First-principles data

lithium niobite (NbLiO2), palladium-for-niobium substitution, 1-in-8 replacement
functional: r2SCAN
lattice constant a: 2.925 Å
lattice constant c: 10.43 Å
mean distance from the doped site to its 6 nearest neighbours: 2.328 Å
change in volume per atom: 1.392 %

triclinic ReW3SSe7 [P1], vanadium-for-tungsten substitution (next to 2 S and 4 Se), 1-in-6 replacement
functional: r2SCAN+D3(BJ)
lattice constant a: 3.296 Å
lattice constant b: 5.677 Å
lattice constant c: 13.09 Å
mean distance from the doped site to its 6 nearest neighbours: 2.447 Å
change in volume per atom: -1.967 %

YBiO2F2 [P-4m2]
functional: r2SCAN
lattice constant a: 3.887 Å
lattice constant c: 5.582 Å

Ba2HFBr2 [P-4m2]
functional: r2SCAN
lattice constant a: 4.536 Å
lattice constant c: 7.396 Å

tetragonal Cd3BeS4 [I-42m], mercury-for-cadmium substitution (site 2 of 2), 1-in-12 replacement
functional: r2SCAN
lattice constant a: 5.636 Å
lattice constant c: 11.12 Å
mean distance from the doped site to its 4 nearest neighbours: 2.556 Å
change in volume per atom: 0.147 %

monoclinic V2AgNaO4F4 [P2/c], lead-for-silver substitution, 1-in-4 replacement
functional: r2SCAN
lattice constant a: 10.31 Å
lattice constant b: 5.854 Å
lattice constant c: 4.990 Å
mean distance from the doped site to its 6 nearest neighbours: 2.489 Å
change in volume per atom: 1.814 %

trigonal Al3Ni2IrY3 [P31m]
functional: r2SCAN
lattice constant a: 7.033 Å
lattice constant c: 3.904 Å

trigonal InSc4YN6 [P-3m1]
functional: r2SCAN
lattice constant a: 3.254 Å
lattice constant c: 15.84 Å